Computed values

## Mg4SnSe2STe2 (Pm)
hybrid DFT (HSE06) results
median energy of optical excitations: 4.563 eV

## Ni₂Co₃Fe₂ (C2/m, monoclinic), (100) facet, 11.5 Å slab
hybrid DFT (HSE06) results
calculated bandgap: 0.00 eV

## HfNb6MoN8 (Pmm2), Ta substituting for Nb (site 3 of 6), 1 in 12
r2SCAN+SOC results
remark: doubtful: it includes the strain energy of another functional's geometry
substitutional energy: 0.11 eV

## Pt5Se6Te4 (P3m1), Cl substituting for Se (site 4 of 6), 1 in 18
MS1 results
remark: doubtful: it includes the strain energy of another functional's geometry
substitutional energy: 0.67 eV

## BiSnBa₂O₆ (Fm3̄m, cubic), point defect Zr_Sn, 1-in-4 replacement
hybrid DFT (HSE06) results
density of states within about 0.4 eV of the Fermi energy: 0.147 states/eV per atom

## K₂CsSb (Fm3̄m, cubic), point defect Rb_Cs, 1-in-8 replacement
LAK results
remark: doubtful: it includes the strain energy of another functional's geometry
substitutional energy: 0.07 eV

## AlFe₂Mn (I4/mmm, tetragonal), point defect Zn_Al, 1-in-8 replacement
SevenNet-0 (machine-learned potential) results
substitutional energy: 1.08 eV

## ordered Si₀.₅Ge₀.₅ (Pmma, orthorhombic), (001) facet, 16.6 Å layer with hydrogen surface passivation
HSEsol+SOC results
E_vac − E_CBM: 3.53 eV

## SnLi₂K₂Te₄ (Fmm2, orthorhombic), (110) facet, 17.3 Å slab
DFT-LDA results
E_vac − E_VBM: 5.50 eV

## Ag₅Mg₅Ba₂ (Pmmm, orthorhombic)
DFT (r2SCAN) results
cell volume per atom: 24.8 Å³/atom

## Co3CuAl4 (P4/mmm), (110) surface, 8.0 Å film
hybrid DFT (HSE06) results
vacuum work function: 4.70 eV

## Al₅Pd₂Zr, slab cut parallel to the (100) plane, roughly 10 angstroms thick, using the ordered phase's crystallographic axes, outermost aluminum atoms replaced by gallium
DFT (PBEsol) results
vacuum work function: 4.52 eV

## W2Se3Te (P2/m), As substituting for Te, 1 in 4
DSH results
calculated E_LUMO − E_HOMO: 0.000 eV

## BiCuSrSe₃ (P2₁/m, monoclinic)
HISS+SOC results
calculated bandgap: 1.13 eV

## In₅TaTi₆ (Cmmm, orthorhombic), (010) facet, 6.6 Å slab
r2SCAN+D3(BJ) results
vacuum work function: 4.40 eV

## ordered SrPb₂Te₀.₅Se₂.₅ (C2, monoclinic)
mBEEF results
remark: doubtful
electron effective mass m*: 0.22 m_e

## NpSeO₅ (P2₁/m, monoclinic), 2D sheet, 2-layer slab
rVV10 results
E_vac − E_CBM: 5.57 eV

## Hf3TaC2N2 (Cmmm)
vdW-DF3-opt1 results
density of states within about 0.4 eV of the Fermi energy: 0.283 states/eV per atom

## Ru (R3̄m, rhombohedral), (0001) facet, 17.1 Å slab
r2SCAN+SOC results
density of states within about 0.2 eV of the Fermi energy: 0.967 states/eV per atom

## MgSbSe₂I (C2/m, monoclinic)
MACE-MPA-0 (machine-learned potential) results
formation energy per atom: -0.75 eV/atom

## PdTi₅ (P4/mmm, tetragonal), (110) facet, 6.1 Å slab
hybrid DFT (HSE06) results
density of states within about 0.2 eV of the Fermi energy: 0.837 states/eV per atom

## MgWO4 (C2/c), sheet, 1 layer
r2SCAN+D3(BJ) results
E_vac − E_VBM: 8.79 eV

## Mg4Au3Cu (R-3m), (11-20) surface, 4.6 Å film
hybrid DFT (HSE06) results
remark: doubtful: it includes the strain energy of another functional's geometry
surface formation energy: 0.89 J/m^2

## SrB2S4 (P2/m), Te substituting for S (site 2 of 2), 1 in 16
hybrid DFT (HSE06) results
lattice constant a: 5.235 Å
b: 10.42 Å
unit-cell parameter c: 10.38 Å
average of the 2 shortest interatomic distances from the doping site: 2.259 Å
change in cell volume per atom: 3.005 %

## SnVS₄ (P2₁/c, monoclinic)
DFT (r2SCAN) results
density of states within about 0.4 eV of the Fermi energy: 0.346 states/eV per atom
spin polarisation of the electronic states near the Fermi level: 36.43 %
highest spin magnetic moment among all atomic sites: 1.776 μ_B

## ScGeO (P4/nmm, tetragonal), (100) facet, 7.4 Å slab
vdW-DF-C09 results
remark: doubtful: it includes the strain energy of another functional's geometry
surface formation energy: 1.38 J/m^2

## NiPd₃Si₄ (Pm, monoclinic), neutral point defect Si_Pd (site 3 of 3), 32-atom host supercell
hybrid DFT (HSE06) results
density of states within about 0.4 eV of the Fermi energy: 0.235 states/eV per atom

## Ti3In (Fm-3m), (110) surface, 6.9 Å film
DFT (PBEsol) results
remark: doubtful: the cell's symmetry or starting geometry may have kept it from a lower structure
total magnetic moment per atom: 0.53 μ_B/atom

## Sn₂Pb₃S₃TeSe (Cm, monoclinic)
WC results
remark: doubtful: the gap is so narrow that the bands may be crossed or inverted
calculated bandgap: 0.04 eV

## Li2TlMnBr6 (P-1), (100) surface, 10.4 Å film
DFT (PBEsol) results
remark: doubtful: the cells may differ in a second way, such as a distortion that only some of them made, so their differences needn't come from the stated change
E_vac − E_VBM: 6.00 eV

## L12 Pt₃Ti, point defect Pb_Ti, 1-in-8 replacement
hybrid DFT (HSE06) results
substitutional energy: 3.02 eV

## Zn₄AgAu₂ (R3̄m, rhombohedral), (0001) facet, 6.9 Å slab
r2SCAN+SOC results
density of states within about 0.2 eV of the Fermi energy: 0.345 states/eV per atom